{"compound": "aqueous equilibrium [Zr(OH)2(H2O)6]²⁺ + Cl⁻ + H⁺ ⇌ [ZrCl(OH)(H2O)6]²⁺ + H2O", "method": "PBE0-D3(BJ)/SMD//B3LYP-D4 with 12 explicit outer waters", "remark": "not checked against measurements, and ωB97M-V/SMD's mean absolute error on binding constants is 1.8 log units", "log_10 K (25 °C)": -0.8}
{"compound": "reaction [Ti(OH)₄(H₂O)₂] + C₃H₄O₄ ⇌ [TiO(C₃H₂O₄)(H₂O)₃] + 2 H₂O in aqueous solution", "system": "ligand, in any protonation state: malonate", "method": "DLPNO-CCSD(T)/CBS//B3LYP-D4 plus ωB97M-V/SMD solvation with no outer waters", "remark": "not checked against measurements, and ωB97M-V/SMD's mean absolute error on binding constants is 8.1 log units", "log_10 K (25 °C)": 15.7}
{"compound": "[HfCl₃(OH)₃]2- + Cl- + H+ = [HfCl₄(OH)₂]2- + H₂O (aqueous)", "method": "DLPNO-CCSD(T)/CBS//B3LYP-D4 plus ωB97M-V/SMD solvation with no outer waters and a literature proton hydration energy", "remark": "not checked against measurements, and ωB97M-V/SMD's mean absolute error on binding constants is 8.1 log units", "log_10 K (25 °C)": 11.0}
{"compound": "[WOF₆]²⁻(aq) + HF(aq) ⇌ [WF₇(OH)]²⁻(aq)", "method": "LC-ωPBE-D3(BJ)/SMD//B3LYP-D4 with no outer waters", "remark": "not checked against measurements, and ωB97M-V/SMD's mean absolute error on binding constants is 8.1 log units", "log_10 K (25 °C)": -17.0}